Simulation summary

sodium iodide [Fm-3m]; GW (G0W0@PBE); calculated lowest direct band-gap energy E<sub>dir</sub> 5.603 eV; vs experiment: band gap 5.8 eV